HSE run on SnZrSc₂O₆ [R3] finished: calculated smallest valence-to-conduction band separation at the same k-point = 3.31 eV, calculated SOC-corrected band gap = 3.24 eV